{"formula": "amorphous SiO2 with 4.1 OH per nm²", "case": "reaction [C2H3O2]* + WCl5 → Cl* + [C2H3O2]WCl4 at a full inhibitor layer of acetic acid (bound by AcOH + OH* → C2H3O2* + H2O; 3.4 per nm²), less one molecule per cell,, 1.45 nm² cell", "xc": "r2SCAN+rVV10", "remark": "an unconfirmed saddle; one patch of a glass that a learned potential made; the slab has a lower form", "reacting W-O distance at the transition state [Å]": 2.37, "reacting Cl-Si distance at the transition state [Å]": 2.48, "reacting W-Cl distance at the transition state [Å]": 2.56, "reacting O-Si distance at the transition state [Å]": 1.86}